ordered Si0.5Sn0.5 in Fmmm; DFT-HSE06; average DOS within approximately ±0.4 eV of the Fermi level: 0.053 states/eV per atom
BiSn6Ni in C2/m; DFT (LDA); average DOS within approximately ±0.4 eV of the Fermi level: 0.476 states/eV per atom
CrVTi4N6 in C2/m; DFT-PBEsol (remark: doubtful); average DOS within approximately ±0.4 eV of the Fermi level: 0.510 states/eV per atom; near-E_F spin polarization: -0.91 %; highest spin magnetic moment among all atomic sites: 1.792 μB
Cu4Au2La3 in C2/m; DFT-HSE06; average DOS within approximately ±0.4 eV of the Fermi level: 0.569 states/eV per atom
AlWO4 in Cmmm, In_{W} center, 1 in 4; AM05 (remark: doubtful: a missing or small moment may come from starting with too little spin, or none); average DOS within approximately ±0.4 eV of the Fermi level: 0.129 states/eV per atom
InY2N in R-3m; DFT-HSE06; average DOS within approximately ±0.4 eV of the Fermi level: 0.411 states/eV per atom
MoZrN2 in Pnma; vdW-DF3-opt2; average DOS within approximately ±0.4 eV of the Fermi level: 0.319 states/eV per atom
Sn4AuNi2 in R-3m; HSEsol; average DOS within approximately ±0.4 eV of the Fermi level: 0.285 states/eV per atom